Crystal & Space group & Method & Remark & Sr2TiSnO6–Ba2TiSnO6 mixing energy (I4/m endmembers as reference) [meV per atom] \\
\hline
BaSrTiSnO6 & I-4 & rigid-ion Morse (force field) & doubtful: the cell and its end members may not have kept one structure & 4.221 \\